First-principles data

Formula  Space group  Case  Functional  Remark  Highest optical phonon frequency at Γ [cm-1]
MgZnS2  P-4m2, #115  (001) biaxial strain, ε_∥ = +1.5%, ε_⊥ = 0  vdW-DF3-opt2  without LO-TO splitting  335
Fe9Co2Mn  P4/mmm  -  SevenNet-0 (machine-learned potential)  without LO-TO splitting  291
MgSn2S2Se  I4mm, #107  -  PET-OMAD-S (machine-learned potential)  without LO-TO splitting  303
K2TlInSb2  Cm, #8  -  PET-MAD-S 1.6 (machine-learned potential)  without LO-TO splitting  151